Computed values

transition-state theory on RPBE with r²SCAN+rVV10's prefactor gives an isolated Mo adatom on Ru(0001) with 25% Ta in the top layer (remark: not checked against measurements; the added element's arrangement is assumed) a hopping rate per path in the easiest direction at 25 °C of 4.3e-11 s⁻¹, a hopping rate per path in the easiest direction at 100 °C of 1.7e-06 s⁻¹, a hopping rate per path in the easiest direction at 250 °C of 0.31 s⁻¹ and a hopping rate per path in the easiest direction at 400 °C of 250 s⁻¹. DFT-r2SCAN gives Na2Au intermetallic (I4/mcm, #140) (r2SCAN-relaxed structure) a resistivity–mean free path product for transport along a, constant-λ approximation of 24.7 ×10⁻¹⁶ Ω m², a product of bulk resistivity and electron mean free path for current along c, with constant mean free path of 9.05 ×10⁻¹⁶ Ω m² and a resistivity × mean free path (constant MFP, based on direction-averaged conductivity) of 15.7 ×10⁻¹⁶ Ω m². transition-state theory on optB88-vdW//r²SCAN+rVV10 gives MoCl5 adsorbed on a full inhibitor layer of hexafluoroacetylacetone (enol) (bound by Hhfac + NH2* → C5HO2F6* + NH3; 1.7 per nm²) on amorphous Si3N4 surface with 4.3 NH2 nm⁻² and 4.3 NH nm⁻² (1.16 nm² slab cell, gas phase at 10 Pa) (remark: not checked against measurements; one patch of a glass that a learned potential made; the slab has a lower form; with estimated vibrations) a log10(θ) at adsorption-desorption equilibrium for the intact molecule, 400 °C, reactions ignored of -7.6. ωB97M(2) with measured sublimation enthalpies and rev-vdW-DF2's formation energy of the solid predicts that the reaction CoH(PF3)4(g) + SiH3N(CH3)2(g) → CoSi(s) + 4 PF3(g) + CH3NCH2(g) + 5/2 H2(g) (remark: the same calculation in ωB97M-V missed its lab check) has a ΔH_298K for the reaction of 4.10 eV. DFT-r2SCAN gives an In atom (bonded to 5 O; 3.28 Å from the defect) at an O vacancy holding one H (charge -1; as H on metal; the missing O was bonded to 3 In; nearest metals In at 2.1 Å, In at 2.4 Å, In at 2.5 Å, In at 3.2 Å and In at 3.6 Å) in In2O3 (amorphous) (remark: not checked against measurements; a learned potential made the glass; it may ionize in a larger cell; metals trap two of the electrons, and in HSE06 such forms are almost never as stable as charge +1; includes a lasting rearrangement of the glass; without the cell's charged background, about 0.2 eV higher per unit of positive charge; with the core hole its sign may differ) an In 1s BE shift (initial state only) vs. mean In BE of the defect-free film of 0.02 eV and a ΔE_B(In 1s, initial state) with respect to the same site in the defect-free cell of 0.03 eV. ωB97M-V//ωB97X-D3(BJ) gives the gas-phase dissociation CH3CHF⁺ → CHF + CH3⁺ (parent molecule: 1-fluoroethyl radical) (remark: not checked against measurements) a ΔE_diss(0 K) of 5.72 eV. HSE06 ΔSCF on r²SCAN geometries gives an In atom (with a share of the trapped electrons; neighbours O at 2.16, 2.25, 2.30 and 2.39 Å; nearest metal In at 3.04 Å; 5.12 Å from the defect) at an O vacancy holding one H (charge -1; as H on metal; the missing O was bonded to 1 In, 1 Ga and 1 Zn; nearest metals Ga at 1.8 Å, Zn at 2.1 Å, In at 2.3 Å, Zn at 2.9 Å and Zn at 3.2 Å) in low-density non-crystalline InGaZnO4 (mass density 5.24 g/cm³) (remark: not checked against measurements; a learned potential made the glass; it may ionize in a larger cell; metals trap two of the electrons, and in HSE06 such forms are almost never as stable as charge +1; without the cell's charged background, about 0.2 eV higher per unit of positive charge) an In 3d chemical shift in binding energy, referenced to the average of all In sites in the defect-free film of -0.92 eV. r²SCAN-D4//ωB97X-D3(BJ) predicts that the gas-phase ion-pair formation e⁻ + Ru(acac)3 → Ru(acac)2⁺ + acac⁻ + e⁻ (acac: acetylacetonato) (remark: not checked against measurements; an electronic state is unsure) has a reaction threshold energy from thermochemistry at 0 K of 6.81 eV.